Lu2NbVCo8 [P-4m2], 1:1 superlattice
functional: MACE-MPA-0 (machine-learned potential)
bulk modulus B: 118 GPa

TaFe4Zn [F-43m]
functional: MACE-MPA-0 (machine-learned potential)
bulk modulus B: 185 GPa

LuScCu2Si2 [P-6m2], 2 + 2 superlattice
functional: SevenNet-0 (machine-learned potential)
bulk modulus B: 98 GPa

FeCo3Ga2 [Cmmm]
functional: PET-OMat-S (machine-learned potential)
bulk modulus B: 168 GPa

LaRuIrAsSi [P4mm], 1:1 superlattice
functional: MACE-MPA-0 (machine-learned potential)
bulk modulus B: 129 GPa

WBC [P2/c], 2 + 2 superlattice
functional: PET-OMAD-S (machine-learned potential)
bulk modulus B: 358 GPa

Ta2Mo3W3 [Pmmm], 1:1 superlattice
functional: EAM (force field)
bulk modulus B: 256 GPa

MoCr5 [Cmmm]
functional: SevenNet-0 (machine-learned potential)
bulk modulus B: 195 GPa